First-principles data

At the PBE+D3(BJ) level, arsenic at the sulfur position (site 4 of 4) in Mo3ReS8 (Pmm2, #25) (1 out of 16) shows a substitution energy of 1.43 eV.

According to MACE-MPA-0 (machine-learned potential), Zn substituting for Ga in GaAlN2 (R3m) (1 in 7) has a substitution energy of 1.55 eV.

At the PBE+D3(BJ) level, antimony at the tellurium position in In2Ga2Se3Te (P3m1, #156) (1 out of 4) shows a substitution energy of 0.95 eV.

At the PBE level, boron at the nitrogen position (next to 2 Nb and 4 Ti) in Ti2Nb2CN3 (I4/mmm, #139) (1 out of 12) (remark: doubtful: it includes the strain energy of another functional's geometry) shows a substitution energy of 1.68 eV.

At the optB88-vdW level, antimony at the tellurium position (next to 3 Mo) in WMoS2Te2 (P3m1, #156) (1 out of 8) shows a substitution energy of 0.95 eV.

At the r2SCAN level, tin at the zirconium position in Zr2TaC2N (I4/mmm, #139) (1 out of 10) shows a substitution energy of 5.86 eV.

According to rVV10, silicon at the antimony position (site 1 of 2) in Sb4Se3Te3 (P-1, #2) (1 out of 12) has a substitution energy of 0.81 eV.

According to PET-MAD-S 1.6 (machine-learned potential), selenium at the sulfur position (site 2 of 4) in NbW2SnS8 (P-6m2, #187) (1 out of 24) (remark: doubtful: it includes the strain energy of another functional's geometry) has a substitution energy of 0.43 eV.